Calculated properties

We ran optB88-vdW//rev-vdW-DF2 on an adlayer of CH3O on Rh(100) (1.16 nm² cell) and found that its mean formation energy per adsorbate at 0.9 per nm², referenced to CH4(g), H2O(g) and H2(g) is 0.57 eV, its mean formation energy per adsorbate at 2.6 per nm², referenced to CH4(g), H2O(g) and H2(g) is 0.58 eV, its mean formation energy per adsorbate at 4.3 per nm², referenced to CH4(g), H2O(g) and H2(g) is 0.59 eV, its mean formation energy per adsorbate at 6.0 per nm², referenced to CH4(g), H2O(g) and H2(g) is 0.59 eV, its mean formation energy per adsorbate at 6.9 per nm², referenced to CH4(g), H2O(g) and H2(g) is 0.59 eV and its mean formation energy per adsorbate at 7.7 per nm², referenced to CH4(g), H2O(g) and H2(g) is 0.69 eV.

When CH adlayer on Al-terminated NiAl(100) (in-plane cell area 1.0 nm²) is calculated with RPBE//rev-vdW-DF2 (remark: not checked against measurements), the E_form per adsorbate (mean, 1.0 nm⁻², reference states CH4(g), H2(g)) is 0.89 eV, the E_form per adsorbate (mean, 4.0 nm⁻², reference states CH4(g), H2(g)) is 1.22 eV, the E_form per adsorbate (mean, 8.0 nm⁻², reference states CH4(g), H2(g)) is 1.53 eV, the E_form per adsorbate (mean, 9.0 nm⁻², reference states CH4(g), H2(g)) is 1.59 eV, the E_form per adsorbate (mean, 10.0 nm⁻², reference states CH4(g), H2(g)) is 1.84 eV and the E_form per adsorbate (mean, 12.1 nm⁻², reference states CH4(g), H2(g)) is 2.20 eV.

We ran rev-vdW-DF2 on an adlayer of atomic Ir on Ir(100) (1.19 nm² cell) (remark: not checked against measurements) and found that its E_f per adsorbate at 0.8 nm⁻² (average, referenced to bulk Ir) is 0.85 eV and its E_f per adsorbate at 13.4 nm⁻² (average, referenced to bulk Ir) is -0.03 eV.

When an adlayer of atomic Cu on Al/Cu-terminated η2-CuAl(001) (axes b < c < a) (in-plane cell area 1.23 nm²) is calculated with rev-vdW-DF2 (remark: not checked against measurements; lies above a mixture of thinner and denser layers in rev-vdW-DF2), the E_f per adsorbate at 2.4 nm⁻² (average, referenced to bulk Cu) is 0.13 eV, the E_f per adsorbate at 4.1 nm⁻² (average, referenced to bulk Cu) is 0.09 eV, the E_f per adsorbate at 10.6 nm⁻² (average, referenced to bulk Cu) is 0.08 eV, the E_f per adsorbate at 12.2 nm⁻² (average, referenced to bulk Cu) is 0.09 eV, the E_f per adsorbate at 14.6 nm⁻² (average, referenced to bulk Cu) is 0.10 eV and the E_f per adsorbate at 16.2 nm⁻² (average, referenced to bulk Cu) is 0.11 eV.

We ran RPBE//rev-vdW-DF2 on an adsorbed CHC layer on ZrAl3(110) (D0₂₃ structure, Al-terminated) (in-plane cell area 1.47 nm²) (remark: not checked against measurements; the surface itself rearranges; lies above a mixture of thinner and denser layers in rev-vdW-DF2) and found that its E_form per adsorbate (mean, 10.9 nm⁻², reference states CH4(g), H2(g)) is 4.08 eV.

We ran r2SCAN+rVV10//rev-vdW-DF2 on an adlayer of HfCp on Hf/N-terminated HfN(100) (in-plane cell area 1.54 nm²) (remark: not checked against measurements; lies above a mixture of thinner and denser layers in rev-vdW-DF2; may be too high, as it was run without spin) and found that its average formation energy per adsorbate at a coverage of 1.3 nm⁻², relative to bulk Hf and gas-phase CH4 and H2 is 5.10 eV, its average formation energy per adsorbate at a coverage of 1.9 nm⁻², relative to bulk Hf and gas-phase CH4 and H2 is 4.80 eV and its average formation energy per adsorbate at a coverage of 3.2 nm⁻², relative to bulk Hf and gas-phase CH4 and H2 is 4.63 eV.

We ran r2SCAN+rVV10//rev-vdW-DF2 on Ni/Ni2Al3(10-11) adlayer system with atomic Ni on the Al termination (in-plane cell area 1.21 nm²) (remark: not checked against measurements; at best metastable in rev-vdW-DF2; may include the slab's own magnetism) and found that its E_f per adsorbate at 24.0 nm⁻² (average, referenced to bulk Ni) is 0.11 eV.

When a CH3O adlayer on the Al/Cu-terminated (101) surface of θ-CuAl2 (in-plane cell area 1.41 nm²) is calculated with optB88-vdW//rev-vdW-DF2 (remark: not checked against measurements; the surface itself rearranges), the mean formation energy per adsorbate at 4.3 per nm², referenced to CH4(g), H2O(g) and H2(g) is -0.41 eV, the mean formation energy per adsorbate at 5.7 per nm², referenced to CH4(g), H2O(g) and H2(g) is -0.33 eV and the mean formation energy per adsorbate at 8.5 per nm², referenced to CH4(g), H2O(g) and H2(g) is -0.21 eV.